Simulation summary

orthorhombic CaSnN2 (Pca21) | r2SCAN+rVV10 | volume 15.8 Å³ per atom